Simulation summary

cobalt nickel silicide Co$_{2}$Ni$_{3}$Si$_{10}$ [I4/mmm], -4.5% biaxial strain in the (001) plane, other dimensions held by DFT (PBE) => calculated VBM–CBM gap 0.00 eV
silver chromium disulfide [R3m], -1% biaxial strain in the (0001) plane by HSEsol => calculated VBM–CBM gap 1.82 eV
tantalum niobium selenide TaNbSe$_{5}$ [Pmn2$_{1}$] by HSE06@PBE => calculated VBM–CBM gap 1.56 eV
calcium zinc oxide CaZn$_{5}$O$_{6}$ [P31m] by PBE+D4 => calculated VBM–CBM gap 1.17 eV
yttrium scandium aluminum nitride YSc$_{2}$AlN$_{4}$ [R3m] by mBJ => calculated VBM–CBM gap 1.17 eV
ordered W$_{0.5}$Mo$_{0.5}$Se$_{2}$, isolated sheet, +2.4% biaxial strain in its plane by DFT (PBEsol) => calculated VBM–CBM gap 1.36 eV
intermetallic TaMnRhAl [F-43m], on the lattice of TaMnCoAl by r2SCAN meta-GGA => calculated VBM–CBM gap 0.34 eV
CdSeMoO$_{6}$, isolated sheet, -3% biaxial strain in its plane by HSE06@PBE => calculated VBM–CBM gap 5.03 eV
ordered AlAs$_{0.5}$Sb$_{0.5}$ [R3m] by PW91 => calculated VBM–CBM gap 0.52 eV
zincblende zinc oxide by PBE+D3(BJ) => calculated VBM–CBM gap 0.74 eV; vs measured: band gap = 3.27 eV (zinc blende)
cubic sodium tantalate, +3% biaxial strain in the (001) plane by DFT (PBE) => calculated VBM–CBM gap 2.24 eV; vs measured: unstrained NaTaO3 (orthorhombic, Pnma): band gap = 4.1 eV (direct)
Y3Sc4GaN8 [Pm] by DFT (PBE) => calculated VBM–CBM gap 0.38 eV
ordered Zr$_{0.75}$Ti$_{0.25}$N [P4/mmm], +0.75% biaxial strain in the (001) plane by DFT-LDA => calculated VBM–CBM gap 0.00 eV
InGaO3 [R3c] by DFT-LDA => calculated VBM–CBM gap 1.72 eV; vs measured: InGaO3 (β-Ga2O3 type, C2/m): band gap = 3.3 eV (approximate)
WNb2VO8 [Pm], -3% uniaxial strain along [100] by DFT (PBEsol) => calculated VBM–CBM gap 0.00 eV
Si$_{3}$CGe$_{2}$ [I-4m2] by PBE+D3(BJ)+SOC => calculated VBM–CBM gap 0.00 eV